With WC, we obtain for AuGaSSe [I2_12_12_1, orthorhombic] a lowest zone-centre optic mode frequency (negative when imaginary) of -31.87 1/cm.